Calculated properties

According to DFT (PBE), tausonite (TiSrO3) (-1.2% biaxial strain in the (110) plane) has a density of 5.061 g/cm³, a mean distance to the nearest neighbour of 2.116 Å, a shortest distance from Sr to its first shell of neighbours of 2.753 Å, a longest distance from Sr to its first shell of neighbours of 2.808 Å and a strain normal to the (110) plane of 0.751 %. As measured, unstrained TiSrO3 (tausonite, cubic perovskite, Pm-3m) has a density of 5.12 g/cm³.